First-principles data

Crystal & Case & Functional & Result \\
\hline
reactant-side complex in the gas-phase protolytic ligand exchange Ga(CH3)3 + (CH3)2NNH2 → Ga(CH3N(CH3)NH)(CH3)2 + CH4 & singlet & ωB97X-D3(BJ) & interatomic distance R(Ga-C) for the bond cleaved during the reaction 2.00 Å; Ga-C Mayer bond order (bond broken by the reaction) 1.00; interatomic distance R(H-N) for the bond cleaved during the reaction 1.01 Å; H-N Mayer bond order (bond broken by the reaction) 0.98; Ga-N internuclear distance for the bond formed in going from reactants to products 2.19 Å; Mayer bond order for the gallium–nitrogen bond established in the course of the reaction 0.33 \\
the reactant complex of the gas-phase protolysis Ga(CH3)2(OH) + H2O → Ga(CH3)(OH)2 + CH4 & singlet & ωB97X-D3(BJ) & interatomic distance R(Ga-C) for the bond cleaved during the reaction 1.96 Å; Ga-C Mayer bond order (bond broken by the reaction) 1.05; interatomic distance R(H-O) for the bond cleaved during the reaction 0.97 Å; H-O Mayer bond order (bond broken by the reaction) 0.96; Ga-O internuclear distance for the bond formed in going from reactants to products 2.21 Å; Mayer bond order for the gallium–oxygen bond established in the course of the reaction 0.33 \\
the transition state of the gas-phase protolysis Ga(C2H5)3 + CH3C(O)OH → Ga(CH3C(O)O)(C2H5)2 + C2H6 & singlet path & ωB97X-D3(BJ) & length of the breaking Ga–C bond 2.17 Å; Mayer bond index of the breaking Ga···C bond 0.58; length of the breaking H–O bond 1.21 Å; Mayer bond index of the breaking H···O bond 0.50; r(Ga–O) for the bond being formed 2.01 Å; Mayer bond order of the developing gallium–oxygen bond 0.52 \\
TS of the protolysis Ga(C$_{2}$H$_{5}$)$_{3}$(g) + CH$_{3}$SH(g) → Ga(C$_{2}$H$_{5}$)$_{2}$(CH$_{3}$S)(g) + C$_{2}$H$_{6}$(g) & reaction path with spin multiplicity 1 & ωB97X-D3(BJ) & length of the breaking Ga–C bond 2.17 Å; Mayer bond index of the breaking Ga···C bond 0.63; length of the breaking H–S bond 1.59 Å; Mayer bond index of the breaking H···S bond 0.55; r(Ga–S) for the bond being formed 2.45 Å; Mayer bond order of the developing gallium–sulfur bond 0.53 \\